DFT results

Within LDA, La,Y-codoped polar orthorhombic (Pca2_1) HfO2 with La on 6.25% and Y on 6.25% of the cation sites and compensating vacancies on 3.12% of the O sites (fully relaxed, one Hf28La2Y2O62 SQS, uniform shift-across (SA) switching path through Pbcm, O passing through the cation planes) (remark: not checked against measurements) is found to have a ferroelectric switching barrier of 163.7 meV per formula unit, an E_reversed − E_initial (dopants fixed in place) of 0.6 meV per formula unit and a half the switched polarization along c of 71.9 μC/cm2.
HfO2 in space group Pca2₁ (No. 29) ((101) epitaxial film, -1% biaxial strain, polarization reversal of 32 formula units along the lowest path found without constraints) was studied in r2SCAN (remark: not checked against measurements), where its ferroelectric switching barrier equals 61.2 meV per formula unit.
Within LDA, wurtzite Al0.75Sc0.25N:Ti with 12.5% cation-site substitution and 4.17% of cation sites vacant for charge compensation (σ = 0, Al28Sc12Ti6N48 SQS (one configuration), lowest path found for P reversal of 48 f.u., no constraint on the path) (remark: not checked against measurements; the saddle is unconfirmed) is found to have a ferroelectric switching barrier of 1.6 meV per formula unit.
wurtzite AlN with Sc on 41.7% of the cation sites ((0001) film at +3% biaxial strain, one quasi-random Al28Sc20N48 cell, lowest unconstrained path found for polarization reversal in 48 formula units) was studied in r2SCAN (remark: not checked against measurements), where its ferroelectric switching barrier equals 25.9 meV per formula unit.
Within LDA, polar orthorhombic (Pca21) ZrO2 with La on 6.25% of the cation sites, Ti on 3.12% of the cation sites and compensating vacancies on 1.56% of the O sites (stress-free, one quasi-random Zr29La2TiO63 cell, uniform polarization reversal with oxygen crossing the cation planes, through Pbcm) (remark: not checked against measurements) is found to have a ferroelectric switching barrier of 117.8 meV per formula unit, an E_reversed − E_initial (dopants fixed in place) of 4.6 meV per formula unit and a half the switched polarization along c of 66.5 μC/cm2.
Within PBEsol, wurtzite GaN with Ca on 12.5% of the cation sites and Si on 12.5% of the cation sites (stress-free, one quasi-random Ga36Ca6Si6N48 cell, uniform polarization reversal through the layered hexagonal structure) (remark: not checked against measurements) is found to have a ferroelectric switching barrier of 379.4 meV per formula unit, an E_reversed − E_initial (dopants fixed in place) of -3.8 meV per formula unit and a half the switched polarization along c of 129.5 μC/cm2.
polar orthorhombic (Pca21) Hf0.5Zr0.5O2 with Te on 6.25% of the cation sites (stress-free, one quasi-random Hf15Zr15Te2O64 cell, uniform polarization reversal with oxygen crossing the cation planes, through Pbcm) was studied in HSE06 on r2SCAN+rVV10 geometries (remark: not checked against measurements), where its ferroelectric switching barrier equals 185.6 meV per formula unit.
polar orthorhombic (Pca21) HfO2 with Ti on 6.25% of the cation sites ((111) film at +2% biaxial strain, one quasi-random Hf30Ti2O64 cell, uniform polarization reversal through the tetragonal structure) was studied in LDA (remark: not checked against measurements; the tetragonal structure is distorted), where its ferroelectric switching barrier equals 65.1 meV per formula unit, its E_reversed − E_initial (dopants fixed in place) equals 5.1 meV per formula unit and its half the switched polarization along c equals 51.6 μC/cm2.
wurtzite AlN with In on 16.7% of the cation sites ((0001) film at -1% biaxial strain, one quasi-random Al40In8N48 cell, lowest unconstrained path found for polarization reversal in 48 formula units) was studied in LDA (remark: not checked against measurements), where its ferroelectric switching barrier equals 103.7 meV per formula unit.
wurtzite Al0.75Sc0.25N:Zr with 12.5% cation-site substitution and 4.17% of cation sites vacant for charge compensation (zero stress, single Al28Sc12Zr6N48 SQS, homogeneous polarization switching via the nonpolar h-BN-like phase) was studied in HSE06 on r2SCAN+rVV10 geometries (remark: not checked against measurements), where its ferroelectric switching barrier equals 74.2 meV per formula unit.
Within PBEsol, zinc- and titanium-codoped wurtzite GaN, with 12.5% and 12.5% of cation sites occupied, respectively (zero stress, single Ga36Zn6Ti6N48 SQS, homogeneous polarization switching via the nonpolar h-BN-like phase) (remark: not checked against measurements) is found to have a ferroelectric switching barrier of 311.5 meV per formula unit, an E_reversed − E_initial (dopants fixed in place) of -1.3 meV per formula unit and a half the switched polarization along c of 130.7 μC/cm2.
polar orthorhombic (Pca21) ZrO2 with Y on 3.12% of the cation sites and Nb on 3.12% of the cation sites (stress-free, one quasi-random Zr30YNbO64 cell, lowest unconstrained path found for polarization reversal in 32 formula units) was studied in HSE06 on r2SCAN+rVV10 geometries (remark: not checked against measurements), where its ferroelectric switching barrier equals 31.7 meV per formula unit.
Within r2SCAN+rVV10, ZrO2 in space group Pca2₁ (No. 29) (stress-free, lowest unconstrained path found for polarization reversal in 32 formula units) (remark: not checked against measurements; its saddle is one of uniform reversal) is found to have a ferroelectric switching barrier of 42.2 meV per formula unit.
Gd-doped polar orthorhombic ZrO2 (Pca2₁) with Gd on 6.25% of cation sites and charge-compensating vacancies on 1.56% of O sites ((001) film, in-plane biaxial strain -1%, a single quasi-random Zr30Gd2O63 configuration, best (lowest) unconstrained path found for reversing P in 32 f.u.) was studied in HSE06 on r2SCAN+rVV10 geometries (remark: not checked against measurements), where its ferroelectric switching barrier equals 17.7 meV per formula unit.
Within LDA, ZrO2:(Y,Ta) in the polar Pca2₁ phase, on 6.25% and 6.25% of cation sites respectively ((001) film, in-plane biaxial strain -2%, a single quasi-random Zr28Y2Ta2O64 configuration, best (lowest) unconstrained path found for reversing P in 32 f.u.) (remark: not checked against measurements) is found to have a ferroelectric switching barrier of 31.6 meV per formula unit.
polar orthorhombic (Pca21) HfO2 with Sm on 6.25% of the cation sites and compensating vacancies on 1.56% of the O sites (stress-free, one quasi-random Hf30Sm2O63 cell, uniform polarization reversal with the polar and spacer layers swapping roles) was studied in r2SCAN (remark: not checked against measurements; another path to the same state is lower), where its ferroelectric switching barrier equals 64.8 meV per formula unit.
Within r2SCAN, Mn-doped polar orthorhombic Hf0.5Zr0.5O2 (Pca2₁) with Mn on 6.25% of cation sites and charge-compensating vacancies on 3.12% of O sites (unstressed, one Hf15Zr15Mn2O62 SQS, uniform polarization inversion, polar → tetragonal → reversed polar) (remark: not checked against measurements) is found to have a ferroelectric switching barrier of 43.8 meV per formula unit, an E_reversed − E_initial (dopants fixed in place) of 23.0 meV per formula unit and a half the switched polarization along c of 44.2 μC/cm2.
Within r2SCAN, wurtzite AlN with Gd on 8.33% of the cation sites ((0001) film at +1% biaxial strain, one quasi-random Al44Gd4N48 cell, lowest unconstrained path found for polarization reversal in 48 formula units) (remark: not checked against measurements) is found to have a ferroelectric switching barrier of 65.3 meV per formula unit.
wurtzite Al0.67Sc0.33N with Y on 8.33% of the cation sites ((0001) film at +3% biaxial strain, one quasi-random Al28Sc16Y4N48 cell, uniform polarization reversal through the layered hexagonal structure) was studied in r2SCAN (remark: not checked against measurements), where its ferroelectric switching barrier equals 86.1 meV per formula unit and its E_reversed − E_initial (dopants fixed in place) equals 2.7 meV per formula unit.
Within r2SCAN, Sc-doped polar orthorhombic ZrO2 (Pca2₁) with Sc on 6.25% of cation sites and charge-compensating vacancies on 1.56% of O sites (ε = 0% (biaxial), (001) film, Zr30Sc2O63 SQS supercell, uniform P reversal, oxygen moving across the cation planes via a Pbcm structure) (remark: not checked against measurements) is found to have a ferroelectric switching barrier of 145.8 meV per formula unit, an E_reversed − E_initial (dopants fixed in place) of 1.6 meV per formula unit and a half the switched polarization along c of 67.6 μC/cm2.
Within HSE06 on r2SCAN+rVV10 geometries, calcium- and silicon-codoped wurtzite GaN, with 8.33% and 8.33% of cation sites occupied, respectively (σ = 0, Ga40Ca4Si4N48 SQS (one configuration), lowest path found for P reversal of 48 f.u., no constraint on the path) (remark: not checked against measurements) is found to have a ferroelectric switching barrier of 88.3 meV per formula unit.
Within r2SCAN+rVV10, Ca-doped polar orthorhombic HfO2 (Pca2₁) with Ca on 3.12% of cation sites and charge-compensating vacancies on 1.56% of O sites (ε = +1% (biaxial), (111) film, Hf31CaO63 SQS supercell, uniform P reversal, oxygen moving across the cation planes via a Pbcm structure) (remark: not checked against measurements) is found to have a ferroelectric switching barrier of 168.7 meV per formula unit, an E_reversed − E_initial (dopants fixed in place) of -0.5 meV per formula unit, a half the switched polarization along c of 67.9 μC/cm2 and a projection of the spontaneous electric polarisation onto the film normal of 39.1 μC/cm2.
Within r2SCAN+rVV10, B-doped polar orthorhombic HfO2 (Pca2₁) with B on 6.25% of cation sites and charge-compensating vacancies on 1.56% of O sites (unstressed, one Hf30B2O63 SQS, uniform polarization inversion, polar → tetragonal → reversed polar) (remark: not checked against measurements; the tetragonal structure is distorted) is found to have a ferroelectric switching barrier of 82.4 meV per formula unit, an E_reversed − E_initial (dopants fixed in place) of 16.7 meV per formula unit and a half the switched polarization along c of 48.3 μC/cm2.
Within HSE06 on r2SCAN+rVV10 geometries, Co-doped polar orthorhombic HfO2 (Pca2₁) with Co on 6.25% of cation sites and charge-compensating vacancies on 3.12% of O sites (unstressed, one Hf30Co2O62 SQS, uniform polarization inversion, polar → tetragonal → reversed polar) (remark: not checked against measurements) is found to have a ferroelectric switching barrier of 51.1 meV per formula unit.